At the r2SCAN+rVV10 level, one NH3 molecule in a-SiCN:H (39 at.% H, Si₃₆N₂₂C₂₈H₅₄) (at the migration bottleneck of one glass model, centred 1.88 Å from the nearest atom before gas insertion, tightest contact 1.65 Å from guest H to host H) (remark: the glass is a bond-switching model; a lower path may be missing) shows a distance covered in the barrier-crossing hop of 2.4 angstrom, a maximum host-atom displacement between the endpoints of the migration step of 1.1 angstrom, an energy barrier for that single jump from its higher-energy side at coarser settings of 0.10 eV and a single-jump Ea from the more stable side (coarser settings) of 0.22 eV. At the transition-state theory with Eckart tunneling on CCSD(T)//ωB97X-D3(BJ) level, the gas-phase oxidative addition of SiH₂Cl₂ to CuI to form Cu(SiH₂Cl)ClI (remark: the same calculation in ωB97M-V missed its lab check on rates; a large T1 diagnostic; needs a change of spin, so may be far slower; may be far slower at low pressure; a path in another spin may be far faster; its basis overbinds saddles with such heavy atoms, so the barrier is probably too low) shows a base-10 logarithm of the bimolecular rate constant in cm³ molecule⁻¹ s⁻¹ for the triplet path at 100 °C in the high-pressure limit of -43.5, a base-10 logarithm of the bimolecular rate constant in cm³ molecule⁻¹ s⁻¹ for the triplet path at 200 °C in the high-pressure limit of -37.0, a base-10 logarithm of the bimolecular rate constant in cm³ molecule⁻¹ s⁻¹ for the triplet path at 300 °C in the high-pressure limit of -32.7 and a base-10 logarithm of the bimolecular rate constant in cm³ molecule⁻¹ s⁻¹ for the triplet path at 400 °C in the high-pressure limit of -29.7. At the r2SCAN ΔSCF on r2SCAN+rVV10 geometries level, a C atom (in C5H11O2; bonded to H, 2 O and C) of reacted tBuCOOH (turned into C5H11O2 (with H from the slab, on Si)) on Si0.5Ge0.5(100)-(2×1), with one H on each dimer atom (coverage 0.82 per nm²) (remark: not checked against measurements; one random arrangement of the alloy; other products may be lower) shows a core-level C 1s binding-energy shift (relative to C bonded to 2 O and C in gaseous tBuCOOH) of -2.26 eV, an initial-state part of the C 1s shift (relative to C bonded to 2 O and C in gaseous tBuCOOH) of -0.27 eV and a final-state (screening) part of the C 1s shift (relative to C bonded to 2 O and C in gaseous tBuCOOH) of -1.99 eV. According to DFT (r2SCAN), an O atom (neighbours Ga at 1.91 Å (which has 3 O), Zn at 1.92 Å (4 O), Zn at 1.94 Å (3 O), Zn at 2.09 Å (4 O); 2.81 Å from the defect) at an O vacancy (charge +1; the missing O was bonded to 1 In, 1 Ga and 1 Zn; nearest metals Ga at 1.6 Å, Zn at 2.4 Å, In at 3.3 Å, Zn at 3.3 Å and Zn at 3.4 Å) in InGaZnO₄ (amorphous, low density, 5.24 g/cm³) (remark: not checked against measurements; a learned potential made the glass; this form is never the stable one in HSE06) has a contact hyperfine parameter for O-17 of -66.9 MHz, a ¹⁷O hyperfine principal value (smallest in magnitude) of -54.2 MHz, an intermediate-magnitude principal component of the oxygen-17 hyperfine interaction of -54.4 MHz and a principal value of A(¹⁷O) with the largest magnitude of -92.0 MHz.